First-principles data

At the RPA@PBEsol level, Heusler-type trimanganese silicide (remark: doubtful: it includes the strain energy of another functional's geometry) shows a heat of formation of -0.3 eV per atom. As measured, it has a formation enthalpy of -110.5 kJ/mol (cubic, 298 K).
At the LDA level, NiTe2 (P63/mmc) (remark: doubtful: it includes the strain energy of another functional's geometry) shows a heat of formation of -0.1 eV per atom. Experimentally, NiTe2 (P-3m1) has a formation enthalpy of -21 kcal/mol, or -0.304 eV/atom (298 K).
According to rev-vdW-DF2, S5Se3Sn2TaTi (Pm) has a heat of formation of -0.8 eV per atom.
At the MACE-MPA-0 (machine-learned potential) level, Ce2S2Te (I4/mmm) shows a heat of formation of -1.6 eV per atom.
At the PBEsol level, Ag2GeSiSr (I4mm) shows a heat of formation of -0.4 eV per atom.
At the PET-OMat-S (machine-learned potential) level, LaSb6Y5 (C2/m) shows a heat of formation of -1.2 eV per atom.
At the MS-B86bl level, ordered AlAs0.8Sb0.2 (R-3m) (remark: doubtful: it includes the strain energy of another functional's geometry) shows a heat of formation of -0.2 eV per atom.
According to PET-OMAD-S (machine-learned potential), ordered In0.5Al0.5Te (Cm) has a heat of formation of -0.3 eV per atom.
According to r²SCAN+D3(BJ), Pt3Se8Ta (C2/m) has a heat of formation of -0.5 eV per atom.
At the RPA@PBEsol level, NScTi2 (R3m) (remark: doubtful: it includes the strain energy of another functional's geometry) shows a heat of formation of -0.9 eV per atom.
According to PBEsol, Co3Mn5Nb3Zn (P3m1) has a heat of formation of -0.2 eV per atom.
According to mBEEF, F5FeRb2 (P4/mmm) (remark: doubtful: it includes the strain energy of another functional's geometry) has a heat of formation of -2.9 eV per atom.
According to r²SCAN, NaSrGeNbO6 (F-43m) has a heat of formation of -2.7 eV per atom.
At the HSE06 level, Au2BInS4 (I-4) shows a heat of formation of -0.3 eV per atom.
At the PBEsol level, Fe7Ga (I4/mmm) shows a heat of formation of -0.1 eV per atom.
At the HSE06 level, SnZn3S2Se2 (Cmm2) (remark: doubtful: it includes the strain energy of another functional's geometry) shows a heat of formation of -0.6 eV per atom.
At the PBEsol level, Cd2GaLiSSe3 (Cc) shows a heat of formation of -0.7 eV per atom.
At the r²SCAN level, As4Ca3P2Sr3 (P-62m) shows a heat of formation of -1.3 eV per atom.
According to PET-OMat-S (machine-learned potential), Mo3Se2Te6Zr (P3m1) (remark: doubtful: it includes the strain energy of another functional's geometry) has a heat of formation of -0.5 eV per atom.
At the LDA level, BaSb2Zn (P4/nmm) (remark: doubtful: it includes the strain energy of another functional's geometry) shows a heat of formation of -0.6 eV per atom.
At the LDA level, Cd7Sn2 (P-31m) (remark: doubtful: it includes the strain energy of another functional's geometry) shows a heat of formation of 0.1 eV per atom.
According to r²SCAN, Sn3Si7 (Cm) has a heat of formation of 0.1 eV per atom.
According to LDA, Pt2TaTe6 (C2/m) (remark: doubtful: it includes the strain energy of another functional's geometry) has a heat of formation of -0.2 eV per atom.
At the BLYP level, AgAuY4Zn2 (Pmm2) (remark: doubtful: it includes the strain energy of another functional's geometry) shows a heat of formation of -0.5 eV per atom.